First-principles data

formula, system, functional, remark, "energy of the transition state less that on the clean surface, both relative to the gas [eV]"
reaction Rh(cod)(Cp)* → Rh(cod)* + (Cp)* on Rh(211) precovered with 7.9 NH per nm², "1.78 nm² cell, cod: 1,5-cyclooctadiene", optB88-vdW//rev-vdW-DF2, the same calculation in rev-vdW-DF2 missed its lab check on clean surfaces' barriers; it binds differently on the clean surface, 3.70
the reaction N2H4* → 2 NH2* on Ru(10-15) precovered with 1.2 dmbd per nm², "1.69 nm² cell, dmbd: 2,3-dimethylbutadiene", RPBE//rev-vdW-DF2, the clean surface's cell may differ in width, 0.37
reaction Ir(EtCp)(chd)* → Ir(chd)* + (EtCp)* on Ir(211) precovered with 7.7 NH per nm², "1.82 nm² cell, chd: 1,3-cyclohexadiene", RPBE//rev-vdW-DF2, it binds differently on the clean surface, 4.28
H2O* → OH* + H* on Mo(110) precovered with 1.7 C6H6/nm², slab cell with a surface area of 1.75 nm², r²SCAN+rVV10//rev-vdW-DF2, the same calculation in rev-vdW-DF2 missed its lab check on clean surfaces' barriers; the clean surface's cell may differ in width, 0.09